Within DFT-HSE06, the Zn 2p3/2 photoelectron line of LN-type zinc metastannate is found to have a BE relative to the VBM of 1016.10 eV.

Within DFT-HSE06, the Fe 2p3/2 core level of rhombohedral BiFeO3 (R3c) is found to have a BE relative to the VBM of 706.92 eV.